| Crystal | Case | Method | Result |
|---|---|---|---|
| Ge(100)-p(2×2) (bare surface, buckled dimers) | reaction SnCl4 → SnCl3* + Cl*, 1.28 nm² cell | r2SCAN+rVV10 | bond distance of the new Sn-Ge bond in the final state 2.66 Å; bond distance of the new Cl-Ge bond in the final state 2.21 Å |
| H-covered Si(001)-2×1 | reaction SnH4(g) + H* → SnH3* + H2(g) (exchange with a surface group; the two bonds swap partners) at a surface Ge atom next to Si, 2.36 nm² cell | r2SCAN+rVV10 | product-state bond length of the newly formed Sn–Ge bond 2.60 Å |